First-principles data

compound  symmetry  case  method  result  experiment
(110) alpha-SnS surface  Pnma, No. 62  9.5 Å thick  PBE  calculated energy band gap 0.9 eV  bulk SnS (Pnma): band gap 1.09 eV (300 K, indirect)
NaCl-type GaN  -  -  PBE  length of lattice vector a 4.273 angstrom  -
Ti₂MnFe  P4/mmm, No. 123  ε_biaxial = +1.5%, strain plane (001)  PBE  length of lattice vector a 3.012 angstrom; c-axis lattice parameter 5.898 angstrom  -
(112̄0) SnSi₃ surface  R3m, No. 160  4.1-Å-thick slab passivated with hydrogen  HSE06@PBE  calculated energy band gap 2.7 eV  -
TaMoSe2S2  Cm  sheet, 2 layers  LDA  calculated energy band gap 0.0 eV  -
keatite (SiO2)  P43212  (001) surface, 9.1 Å film  PW91  conduction band minimum below the vacuum level 4.2 eV  SiO2 (amorphous): electron affinity 0.9 eV (300 K, approximate)
(001) rocksalt AgCl surface  Fm3̄m, No. 225  5.4 Å thick  r²SCAN  ionization potential (IP) 5.9 eV  AgCl (Fm-3m): ionisation energy 6 eV (photoemission threshold)
Ga₆PAs₅  P3m1, No. 156  Be-for-Ga substitution (BeGa) (site 3 of 6), 1-in-18 replacement  LDA  calculated largest eigenvalue gap in the neighborhood of the Fermi level 0.763 eV; calculated gap between the highest occupied and lowest unoccupied levels 0.000 eV  -